* Mg2BiN (space group R-3m): r2SCAN meta-GGA modulus of the bismuth nuclear quadrupole coupling e²Qq/h 1149 MHz, highest Bi NQR frequency 192 MHz, N-site Vzz 1.69 ×10²¹ V/m², η of the EFG at N 0.00, modulus of the nitrogen nuclear quadrupole coupling e²Qq/h 0.838 MHz, highest N NQR frequency 0.628 MHz
* Ta4Co4Si7 (space group I4/mmm): r2SCAN meta-GGA total DOS at the Fermi energy calculated with SOC 0.44 per eV per atom, atomisation energy per atom including spin-orbit effects 5.99 eV/atom
* Ba6Rh2PBr3 (space group C2/m): r2SCAN+rVV10 energy above the convex hull 0.0 meV atom⁻¹, cohesive energy 4.10 eV/atom, mass per unit volume 5.13 g/cm^3
* Hf3Pd2PtGa3 (space group P-6): r2SCAN meta-GGA V/N 17 Å³/atom